DFT results

ordered Co2Si0.5Ge0.5 (space group Pmn21) by r2SCAN → near-Fermi-level density of states (DOS, window half-width ≈ 0.4 eV) 0.709 states/eV per atom, spin polarization P close to the Fermi level -40.09 %, isotropic shear modulus μ (Hill approximation) 101.2 GPa, Young's modulus E in the Hill approximation 262.7 GPa, maximum local spin moment 1.155 μB, Poisson's ratio (Voigt–Reuss–Hill average) 0.298
ZrNiGe4 (space group P4/mmm), -2% biaxial strain in the (001) plane by LDA → theoretical energy gap 0.0 eV
SrGeBr6 (space group Fm-3m) by r2SCAN → Poisson's ratio (Voigt–Reuss–Hill average) 0.359
W2Mo5 (space group I4/mmm) by PBEsol → cell volume per atom 15 A^3/atom
Ti3Ni4Ge4 (space group Immm), under an applied pressure of 3 GPa by r2SCAN → cell volume per atom 13 A^3/atom
Cd2GeSiAs4 (space group I-42m) by MS0 (remark: doubtful: it includes the strain energy of another functional's geometry) → E_form 0.0 eV per atom
MnF3 (manganese trifluoride) (space group Pm-3m) by PBEsol → elastic tensor component C44 25.26 GPa, maximum local spin moment 3.706 μB, Poisson's ratio (Voigt–Reuss–Hill average) 0.314, speed of sound (longitudinal, polycrystalline) 7.375 km s⁻¹, polycrystalline shear wave velocity 3.841 km s⁻¹, θ_D from the mean sound velocity 531.6 K; vs observed: MnF3 (monoclinic, C2/c): ordered moment 4 μB (for Mn, 4.2 K)
MgCeRu2P2 (space group P-3m1) by r2SCAN → near-Fermi-level density of states (DOS, window half-width ≈ 0.2 eV) 0.782 states/eV per atom
ZnGa2S2TeSe (space group P1) by r2SCAN → cell volume per atom 24 A^3/atom
Ni5Ag2Sn (space group I4/mmm) by PBEsol → cell volume per atom 13 A^3/atom
BSe (boron monoselenide) (space group R-3m), under an applied pressure of 3 GPa by r²SCAN+D3(BJ) → electron effective mass 0.32 m0
Sc2FeAl4Sn2 (space group I4/mmm) by SevenNet-l3i5 (machine-learned potential) → bulk modulus 88 GPa
TaNbFe (space group Fmmm) by rev-vdW-DF2 → theoretical energy gap 0.0 eV
O (oxygen) (space group P42/mnm), under an applied pressure of 8 GPa by sX-LDA (remark: doubtful: the result may have an error that comes from the set-up or the analysis) → median of the energy distribution of optical transitions 19.58 eV
Cd3In (space group Pm-3m), biaxial ε_∥ = +1.6%, (001) plane by PBEsol (remark: without LO-TO splitting) → top zone-centre optical mode 119 cm-1
Ti4CoAl3 (space group Cm), biaxial ε_∥ = -0.5%, (001) plane by r2SCAN → cell volume per atom 15 A^3/atom
MgCN2 (magnesium carbodiimide) (space group R-3m), biaxial ε_∥ = -1.5%, (11-20) plane by PBEsol (remark: doubtful) → electron effective mass 0.96 m0
TaAlF5 (space group Immm) by LDA (remark: doubtful: a missing or small moment may come from starting with too little spin, or none) → near-Fermi-level density of states (DOS, window half-width ≈ 0.2 eV) 1.502 states/eV per atom
C2H8ClNOGe (space group P-1) by GW (G0W0@PBEsol) → theoretical energy gap 6.5 eV
NaUO3 (sodium uranate(V)) (space group Pm-3m) by PBEsol (remark: doubtful: the gap is so narrow that the bands may be inverted) → electron effective mass 2.44 m0
KTiCl3 (space group P63/mmc) by PBEsol → cell volume per atom 23 A^3/atom
NpFe2 (space group Fd-3m) by PBEsol → near-Fermi-level density of states (DOS, window half-width ≈ 0.2 eV) 2.172 states/eV per atom, spin polarization P close to the Fermi level -21.99 %, maximum local spin moment 0.416 μB; vs observed: ordered moment 1.1 μB (cubic Laves phase (MgCu2 type), for Fe, neutron diffraction or Mössbauer)
BaSrHgP2 (space group Cmc21) by PBEsol → electron effective mass 0.15 m0
Nb2RuCo3 (space group R-3m), biaxial ε_∥ = +1.5%, (0001) plane by MACE-MPA-0 (machine-learned potential) → cell volume per atom 14 A^3/atom